Compound; Space group; Functional; Remark; Energy of formation [eV per atom]
tetragonal NiPdAu₂In₈; I4/mmm; PBEsol; -; -0.27
tetragonal YHfCu₂; P4/mmm; HSE06; doubtful: it includes the strain energy of another functional's geometry; -0.12
orthorhombic MoCu; Amm2; r2SCAN-L; doubtful: it includes the strain energy of another functional's geometry; 0.29
triclinic Cu₃AgIn₂; P1; PBEsol; -; 0.03
orthorhombic Ti₃Pt₃GeSi₂; Imm2; BEEF-vdW; -; -0.82
orthorhombic TaNb₂N₅; Cmc2₁; r²SCAN; -; -1.14
monoclinic ScAgSe₂; C2/m; PET-OMAD-S (machine-learned potential); -; -1.10
CsAgC2; P4/mmm; r2SCAN+SOC; -; 0.26
Au2TlBiCl6; R-3; SG4; doubtful: it includes the strain energy of another functional's geometry; -0.49
tetragonal In₄AlPBi₄; I-4m2; LDA; doubtful: it includes the strain energy of another functional's geometry; 0.06
LaPt2ZnSi2; P-3m1; HSE06; doubtful: it includes the strain energy of another functional's geometry; -0.95
Sc3YO6; R-3; r²SCAN; -; -3.77